First-principles data

With r2SCAN meta-GGA, we obtain for HfCo2B2 in I4/mmm a density ρ of 10.55 g/cc, a formation energy with respect to competing phases of 16 meV/atom and a total density of states (TDOS) at E_F of 0.32 per eV per atom.

Calculations on O4 Pd2 Pr1 in I41/a with DFT (PBEsol) (remark: 4f moments left out; the magnetic order is undecided) yield a largest atom-resolved magnetic moment of 0.07 μB, a net magnetization of 0.04 T, an absolute spin polarisation at the Fermi level of 13 % and a lowest energy among non-FM spin configurations, referenced to FM of 1 meV per magnetic atom.

Calculations on TaFeGe in Pnma with DFT (PBEsol) yield a shear elastic modulus of 101 GPa and a tensile modulus of 264 GPa.

With r2SCAN+U, we obtain for NaV(HAsO4)(AsO4) in Pc a density ρ of 3.86 g/cc and a formation energy with respect to competing phases of 76 meV/atom.

With HSE06 hybrid DFT, we obtain for Hg1 Li1 O4 V1 in Cmcm a computed energy gap of 3.09 eV.

Calculations on In3 S2 Se2 (0001) in R-3m with r2SCAN+rVV10 yield a surface energy per unit area of 0.14 J/m².

Calculations on Hg1 Te3 Zn2 in Imm2 (temperature: 600, bands: hse06, carriers: holes, doping: 19) with phonons at Γ and the response to a field (r2SCAN) yield an AMSET input static dielectric constant ε_0 of 13.9 and an effective POP energy of 15 meV.

Calculations on Al1 C1 O1 Sc1 in R-3m (temperature: 300, grain: 20) with r2SCAN meta-GGA yield a LTC in the direction of easiest heat flow at 300 K from the phonon Boltzmann equation at the r2SCAN level of 17.52 W m⁻¹ K⁻¹, an isotropic average of the lattice thermal conductivity tensor at 300 K without isotopic disorder (phonon Boltzmann equation, r2SCAN meta-GGA) of 17.39 W m⁻¹ K⁻¹, a four-phonon scattering rate of heat-carrying phonons normalized to their total rate at 300 K (Boltzmann equation, r2SCAN functional) of 4.3 %, a phonon mean free path at 50% cumulative lattice thermal conductivity at 300 K (BTE, r2SCAN) of 65.2 nm, a κ_ph,a (300 K, r2SCAN BTE) of 17.52 W m⁻¹ K⁻¹ and a lattice thermal cond. κ_latt ∥ b (T = 300 K, r2SCAN, Boltzmann eq.) of 17.52 W m⁻¹ K⁻¹.